- MgHf2Ir3 [P4/mmm]: MACE-MPA-0 (machine-learned potential) (remark: doubtful: it relaxed to a cell whose proportions differ from the given one's by over 8%) softest optical mode frequency at q = 0 (negative if unstable) 63.58 cm-1
- BaCoLa2 [No. 166], (11-20) face, 8.1 Å slab: GGA-PBEsol density of states within about 0.2 eV of the Fermi energy 1.415 states/eV per atom